Crystal & Case & Theory & Remark & Shortest Al–Rh bond length between adsorbate and surface [Å] & Minimum Al-Al bond length between adsorbate and surface [Å] & Shortest I–Rh bond length between adsorbate and surface [Å] & Al-I bond length of the adsorbed species [Å] \\
\hline
AlI adsorbed on Al/Rh-terminated RhAl(110) precovered with 13.8 F per nm² & 1.01 nm² cell & rev-vdW-DF2 & the surface itself rearranges; the layer rearranges into a lower form than its reference; an adsorbed state may be short-lived; may include a further rebuilding of the surface; the layer is metastable & 2.52 & 2.75 & 2.87 & 2.59 \\